Computed values

formula & symmetry & case & theory & result \\
\hline
rhombohedral CMoSiTi & No. 160 & - & DFT (PBEsol) & formation energy -0.49 eV per atom \\
delafossite copper scandium oxide & No. 166 & at 6 GPa & DFT (PBE) & density of states within about 0.2 eV of the Fermi level 1.051 states/eV per atom \\